Simulation summary

Within PBE, FePt2Ni in R3m is found to have a density of states N(E) averaged over approximately E_F ± 0.4 eV of 1.056 states/eV per atom, a spin polarization P close to the Fermi level of -39.02 % and a largest atomic spin magnetic moment of 2.882 Bohr magnetons.
LaY in P3m1 was studied in r2SCAN, where its density of states N(E) averaged over approximately E_F ± 0.4 eV equals 1.464 states/eV per atom.
Within r2SCAN, a neutral carbon interstitial (C_i) in trigonal TiPdGe in P31m (27-atom cell) is found to have a density of states N(E) averaged over approximately E_F ± 0.4 eV of 0.534 states/eV per atom.
Substitutional copper on the iridium site (CuIr) (site 5 of 6) in hexagonal Ir11Ni in P-6m2 (9.09% Cu) was studied in PBE, where its density of states N(E) averaged over approximately E_F ± 0.4 eV equals 1.254 states/eV per atom.
Within LDA, substitutional zirconium on the hafnium site (Zr_Hf) (site 1 of 2) in trigonal Hf2VN3 in P-3m1 (25% Zr) is found to have a density of states N(E) averaged over approximately E_F ± 0.4 eV of 0.517 states/eV per atom.
Within GFN1-xTB (tight binding), Si4Ge3C in P-43m is found to have a density of states N(E) averaged over approximately E_F ± 0.4 eV of 0.168 states/eV per atom, a highest Γ-point phonon frequency of the simulation cell of 428.4 cm^-1 and an energy of mixing ΔE_mix (reference states: SiGe and SiC, both in space group F-43m) of 138.2 meV atom⁻¹.
Within PBEsol, orthorhombic Zr2CoFeIn in Cmmm is found to have a density of states N(E) averaged over approximately E_F ± 0.4 eV of 0.947 states/eV per atom, a spin polarization P close to the Fermi level of -11.79 % and a largest atomic spin magnetic moment of 1.531 Bohr magnetons.
Within r2SCAN, CsCl-type MgAu is found to have a density of states N(E) averaged over approximately E_F ± 0.4 eV of 0.264 states/eV per atom.